Calculated properties

[r2SCAN+rVV10] a CuInP2S6-type monolayer of AgBiP2Se6 in its polar form, the polar form is taken with its dipole pointing up, doped by two symmetric gates, carriers at 300 K, atoms held fixed (remark: not checked against measurements; rough if the carriers fill a light pocket): Fermi level minus the valence band maximum with 10×10¹³ holes per cm² = -20 meV, Fermi level minus the valence band maximum with 3×10¹³ holes per cm² = 26 meV, Fermi level minus the valence band maximum with 1×10¹³ holes per cm² = 58 meV, Fermi level minus the conduction band minimum with 1×10¹³ electrons per cm² = 6 meV, Fermi level minus the conduction band minimum with 3×10¹³ electrons per cm² = 57 meV